First-principles data

With the relaxation of a second structure type (r2SCAN+rVV10), we obtain for roquesite (CuInS2) a DFT band gap in the α-NaFeO2-type structure of 0.00 eV.